First-principles data

r2SCAN+U shifted to the HSE06 gap predicts that TlCeCu2F8 (space group I422) has an efficiency of an ideal solar cell 0.5 μm thick by direct absorption of 10.3 %.
r2SCAN+rVV10 shifted to the HSE06 gap predicts that C16H18O6 (space group P-1) has an efficiency of an ideal solar cell 0.5 μm thick by direct absorption of 1.8 %.